First-principles data

## Al(CH$_3$)$_2$Cl adsorbed on the Rh(111) surface
detailed balance with unit sticking on optB88-vdW//rev-vdW-DF2 results
remark: the same calculation in rev-vdW-DF2 missed its lab check on binding energies; some starts fell apart, so it may be short-lived
log10 k$_{des}$ (s⁻¹) at 200 °C: -1.8
log10 k$_{des}$ (s⁻¹) at 300 °C: 1.6
log10 k$_{des}$ (s⁻¹) at 400 °C: 4.0

## AlH$_3$ adsorbate on RuAl(100), Al-terminated
detailed balance with unit sticking on RPBE//rev-vdW-DF2 results
remark: the same calculation in rev-vdW-DF2 missed its lab check on binding energies
log10 k$_{des}$ (s⁻¹) at 200 °C: -3.7
log10 k$_{des}$ (s⁻¹) at 300 °C: -0.2
log10 k$_{des}$ (s⁻¹) at 400 °C: 2.3